When FeNiB2 (space group Pmc21) is calculated with PET-OMat-S (machine-learned potential) (remark: doubtful: the cell and its end members may not have kept one structure), the ΔE$_{mix}$ vs. Pnma FeB and Pnma NiB is -2.388 meV per atom.